r2SCAN+rVV10 predicts that SrMg2Pt [Cmcm] has a volume of 24.6 Å3/atom. r2SCAN+rVV10 predicts that the (21-30) surface of YbIn2 [P63/mmc] (remark: perhaps lowered by a distortion) has a surface energy of 1.13 J/m². r²SCAN gives lanthanum(III) tungstate (La2W3O12) [Pbcn] an elastic shear modulus of 10 GPa and a Young's modulus of elasticity of 28 GPa. r2SCAN+rVV10 gives Ag5Cd3 [Cmmm] an elastic shear modulus of 27 GPa and a Young's modulus of elasticity of 75 GPa. r²SCAN predicts that Nb2Ni7 [C2/m] has a volume of 11.9 Å3/atom. HSE predicts that ZnHfO3 [R-3c] has a theoretical E_g^dir of 5.28 eV and a theoretical band gap with SOC of 5.24 eV. r2SCAN+U+rVV10 gives Sr2MnCl6 [P21/c] a total magnetic moment per atom of 0.00 Bohr magnetons per atom. band alignment in G0W0 (on r2SCAN's bands) gives the (10-12) surface of CsHg(NO3)Cl2 [P63/mmc] a G0W0 ionization potential of 8.84 eV and an electron affinity χ at the G_0W_0 level of 2.67 eV.